Formula	Symmetry	Case	Functional	Remark	Result	measured
cadmium neptunium oxide Cd3NpO6	No. 148	-	DFT-r2SCAN	-	K0 121 GPa	-
ZrHSe	No. 187	-	r2SCAN+rVV10	-	total magnetic moment per atom 0.0 μB/atom	-
wurtz-stannite CdCu2SiS4	-	-	r2SCANh	-	total magnetic moment per atom 0.0 μB/atom	-
alpha-Ga2O3	R-3c	-	r2SCANh	-	electronic part of the relative permittivity (εel) 3.83; lowest Γ-point optical vibrational wavenumber 162 cm⁻¹; wavenumber of the highest vibrational mode at the Brillouin zone center with TO–LO splitting 721 cm⁻¹	electronic permittivity 3.69 (α, corundum)
Cu2HfGa intermetallic	No. 194	(11-23) facet	DFT-PBEsol	-	electron work function 4.2 eV	-
hafnium telluride Hf3Te2	No. 139	-	rev-vdW-DF2	-	ρ 10.71 g/cm^3; energy relative to competing phases -14 meV atom⁻¹; D(EF) 0.48 per eV per atom	-
holmium stannate pyrochlore	-	-	DFT-HSE06	-	a-axis lattice thermal conductivity at 300 K (BTE, HSE06) 2.77 W m-1 K-1; HSE06 phonon thermal conductivity in the b direction at 300 K from Boltzmann transport theory 2.77 W m-1 K-1; BTE-predicted c-direction phonon thermal conductivity κph at 300 K in HSE06 2.77 W m-1 K-1; phonon MFP at 50% of cumulative κL at 300 K from the HSE06 Boltzmann transport equation 42.8 nm; average isotopically pure lattice thermal conductivity at 300 K (BTE, HSE06) 2.77 W m-1 K-1; 4-phonon scattering normalised by total scattering for heat-transporting modes at 300 K (phonon Boltzmann equation, HSE06 hybrid DFT) 18.0 %	-
Cu2KH3P2O8F2	No. 12	-	r2SCAN+U	-	calculated band-gap energy 2.5 eV	-
Zr6Ge2O	P4/mnc	-	r2SCAN, for the best-conducting or the mean polarisation	above a zero of ε1 at 0.33 eV that is too damped to count	first plasmon energy Ep (best-conducting or mean polarisation) 16.73 eV	-
ZnCdGe2P4	No. 82	-	AMSET without the carriers' screening of phonons (r2SCAN's bands fitted to HSE06's, with spin-orbit coupling)	-	relative contribution of polar optical phonons to hole scattering in the pure crystal at 900 K 86 %; p-type power factor anisotropy at 900 K (AMSET, best-axis peak over worst-axis value at the same doping) 1.0; maximum p-type power factor along the best axis at 900 K from AMSET 59.0 μW/(cm K²); σ (p = 10¹⁹ cm⁻³, 900 K, AMSET) 57 S/cm; AMSET carrier mobility at a p-type doping level of 10¹⁹ cm⁻³ and T = 900 K 36 cm²/(V s)	-
Sc3HfN4	Cmmm	-	DFT-r2SCAN	-	spin polarization of the current (negative for minority spin) 0.00 %; lowest plasma frequency ωp along any direction 5.08 eV; ωp (maximum over directions) 5.33 eV; ρλ figure of merit 16.4 10⁻¹⁶ Ω m²; ρλ along the best axis 15.9 10⁻¹⁶ Ω m²; worst-axis ρλ product 17.3 10⁻¹⁶ Ω m²	-
Ca5Te4Se	No. 119	-	HSEsol	-	electronic part of the relative permittivity (εel) 4.73; lowest Γ-point optical vibrational wavenumber 23 cm⁻¹; wavenumber of the highest vibrational mode at the Brillouin zone center with TO–LO splitting 264 cm⁻¹	-